Simulation summary

HSE06+D3(BJ) gives Cu2TiCl6 in R3 a frequency of the lowest Γ-point optical mode (negative values denote imaginary frequencies) of 54.94 cm⁻¹.
DD-RSH-CAM gives Ba2ZnNAs in No. 11 a computed minimum direct band gap of 1.575 eV.
DFT-PBEsol gives PtN2 in Pa-3 (-0.75% uniaxial strain along [001]) an energy relative to the unstrained structure of 1.247 meV/atom and a uniaxial stress (tension positive) of -5.843 GPa.
DFT-PBEsol gives IrRh3 in I4/mmm a cell volume per atom of 14 Å³ per atom.
DFT-r2SCAN predicts that ordered AlAs0.75Sb0.25 in No. 25 (+1% equibiaxial strain in (001)) (remark: without LO-TO splitting) has a maximum zone-center phonon frequency (no LO-TO splitting) of 374 cm⁻¹.
r2SCAN+D3(BJ)-ATM gives CsK2Ag3Sb2 in R-3m a relative permittivity εr (electronic contribution, averaged over directions) of 7.423 and a n∞ (orientational average) of 2.724.
MS-B86bl predicts that intermetallic Pd2PtSn in No. 123 (-1.5% equibiaxial strain in (001)) has a cell volume per atom of 16 Å³ per atom.
r2SCAN+D3(BJ) predicts that ScSb3STe5 in No. 6 has a ⟨d⟩ from the Sc site to its 6 NNs of 2.861 Å.
DFT-PBEsol gives intermetallic TiTa2W3 in No. 35 a frequency of the lowest Γ-point optical mode (negative values denote imaginary frequencies) of 46.41 cm⁻¹, an EPC constant λ of 1.000 and an electron MFP at 300 K of 4.430 nm.
DFT-PBEsol gives intermetallic NiAu2AgIn in No. 156 a frequency of the lowest Γ-point optical mode (negative values denote imaginary frequencies) of 64.51 cm⁻¹.
DFT-HSE06 predicts that sodium copper zirconium telluride (Na2Cu2ZrTe4) in No. 12 has a computed band gap of 0.0 eV.
DFT-HSE06 gives ZnSeF in No. 5 (+2.4% equibiaxial strain in (001)) a distance from fluorine to the furthest atom in its first coordination sphere of 1.945 Å and an out-of-plane strain ε⊥ for the (001) orientation of -0.989 %.